Calculated properties

- initially bare Si(100), with buckled dimers (p(2×2)), then modified (added HF: 1.7 per nm²), recoil ejection of F from the surface, kick along the outward normal to the F atom, which has 1 F-Si bond to the surface and is outermost, 1.18 nm² cell at 0 K: HSE06 on r2SCAN geometries (remark: the same calculation in r2SCAN missed its lab check on differences between elements' cohesive energies) unrelaxed removal energy of neutral F (all atoms fixed) 5.70 eV
- ML WSe2, recoil ejection of Se from the surface, kick 25° from the outward normal at a random open azimuth to the Se atom, which has 3 Se-W bonds to the surface and is outermost, 1.51 nm² cell at 0 K: HSE06 on r2SCAN geometries (remark: not checked against measurements) unrelaxed removal energy of neutral Se (all atoms fixed) 5.90 eV
- bare AlN(10-10) slab, recoil ejection of N from the surface, primary knock-on atom N in the topmost position, 3 N–Al bonds to the slab, directed along the normal toward vacuum, 0.93 nm² cell, 0 K: PBEsol on r2SCAN geometries (remark: not checked against measurements) unrelaxed removal energy of neutral N (all atoms fixed) 9.28 eV
- (100) face of Si0.5Ge0.5 with a dimer reconstruction of 2×1 periodicity and one chemisorbed chlorine per dimer atom, recoil ejection of Cl from the surface, kick 25° from the outward normal at a random open azimuth to the Cl atom, which has 1 Cl-Ge bond to the surface and is outermost, 1.22 nm² cell at 0 K: PBEsol on r2SCAN geometries (remark: not checked against measurements) unrelaxed removal energy of neutral Cl (all atoms fixed) 3.80 eV
- bare TiN(100), recoil ejection of N from the surface, kick 25° from the outward normal at a random open azimuth to the N atom, which has 5 N-Ti bonds to the surface and is outermost, 0.71 nm² cell at 0 K: r2SCAN meta-GGA (remark: not checked against measurements) unrelaxed removal energy of neutral N (all atoms fixed) 8.37 eV
- Cl/W(110) at a coverage of 10.6 atoms/nm², recoil ejection of Cl from the surface, topmost Cl, bonded to 1 surface W atom, initial velocity along the outward normal, 0.85 nm² supercell, T = 0 K: r2SCAN+rVV10 on r2SCAN geometries (remark: the same calculation in r2SCAN missed its lab check on differences between elements' cohesive energies) unrelaxed removal energy of neutral Cl (all atoms fixed) 3.84 eV
- rearranged form of bare β-Si3N4(0001), recoil ejection of N from the surface, outward normal impulse on the nitrogen atom, bound to the surface via 3 silicon neighbors and recessed 0.46 Å from the highest atom, 1.50 nm² simulation cell at 0 K: HSE06 on r2SCAN geometries (remark: not checked against measurements) unrelaxed removal energy of neutral N (all atoms fixed) 9.46 eV
- Cl/Cu(110) at a coverage of 1.4 atoms/nm², recoil ejection of Cl from the surface, primary knock-on atom Cl in the topmost position, 2 Cl–Cu bonds to the slab, directed along the normal toward vacuum, 0.72 nm² cell, 0 K: r2SCAN+rVV10 on r2SCAN geometries (remark: the same calculation in r2SCAN missed its lab check on differences between elements' cohesive energies) unrelaxed removal energy of neutral Cl (all atoms fixed) 3.86 eV
- clean (100) surface of germanium with buckled dimers in a p(2×2) arrangement, recoil ejection of Ge from the surface, kick along the outward normal to the Ge atom, which has 4 Ge-Ge bonds to the surface and lies 1.62 Å below the highest atom, 1.28 nm² cell at 0 K: PBEsol on r2SCAN geometries (remark: the same calculation in r2SCAN missed its lab check on differences between elements' cohesive energies) unrelaxed removal energy of neutral Ge (all atoms fixed) 6.66 eV
- α-quartz SiO2(0001) with 9.7 F per nm², recoil ejection of SiF2 from the surface, outward momentum normal to the surface imparted to the entire SiF2 moiety, attached via 2 Si–O bonds with its Si lying 1.29 Å beneath the topmost atom, 1.44 nm² simulation cell, 0 K: r2SCAN+rVV10 on r2SCAN geometries (remark: not checked against measurements) unrelaxed binding energy of SiF2 (cost of removal as a neutral unit, all atoms fixed) 10.78 eV
- fluorinated monoclinic HfO2(001), with 7.6 bridging F per nm², recoil ejection of F from the surface, primary knock-on atom F in the topmost position, 2 F–Hf bonds to the slab, directed along the normal toward vacuum, 1.06 nm² cell, 0 K: r2SCAN meta-GGA (remark: not checked against measurements) unrelaxed removal energy of neutral F (all atoms fixed) 7.33 eV
- Cl/Ru(0001) at a coverage of 5.3 atoms/nm², recoil ejection of Cl from the surface, primary knock-on atom Cl in the topmost position, 3 Cl–Ru bonds to the slab, directed along the normal toward vacuum, 0.76 nm² cell, 0 K: r2SCAN meta-GGA (remark: this method missed its lab check on differences between elements' cohesive energies) unrelaxed removal energy of neutral Cl (all atoms fixed) 3.91 eV
- monolayer of MoS2, recoil ejection of S from the surface, kick 50° from the outward normal at a random open azimuth to the S atom, which has 3 S-Mo bonds to the surface and is outermost, 1.40 nm² cell at 0 K: HSE06 on r2SCAN geometries (remark: not checked against measurements) unrelaxed removal energy of neutral S (all atoms fixed) 6.08 eV